When InAlGaP3 in Cc is calculated with HSE06 (remark: doubtful: it includes the strain energy of another functional's geometry), the energy of mixing from InAl2P3 and InGa2P3 in the Cc structure is 1.115 meV/atom.